Task: estimate the r²SCAN result for Cu in an interstitial position in hexagonal Zr (space group P63/mmc).
Answer: μ(Cu) 0.0 μ_B, V_rel 15.7 Å3 and closest Cu-Zr contact 2.45 Å